Calculated properties

Crystal & Symmetry & Method & Field gradient Vzz (Cs) [×10²¹ V/m²] & Field gradient's asymmetry (Cs) & Quadrupole coupling size (Cs) [MHz] & Highest NQR line (Cs) [MHz] & Field gradient Vzz (Gd) [×10²¹ V/m²] & Field gradient's asymmetry (Gd) \\
\hline
Br$_9$Cs$_3$Gd$_2$ & R-3c & r²SCAN+rVV10 & -1.87 & 0.05 & 0.155 & 0.033 & 4.94 & 0.00 \\